| Compound | Symmetry | Case | Theory | Result |
|---|---|---|---|---|
| FeCoNi2 | Pmm2, No. 25 | applied [001]–[100] shear of +1.5% | MACE-MPA-0 (machine-learned potential) | ΔE vs. the undeformed cell 1.027 meV/atom; shear stress 1.956 GPa |
| C5H4N2O2 | P2_1/m, No. 11 | -3% strain along [010], no Poisson relaxation | HSE06+D3 | calculated minimum direct band gap 4.391 eV; ΔE vs. the undeformed cell 0.878 meV/atom; uniaxial stress (tension positive) -0.761 GPa |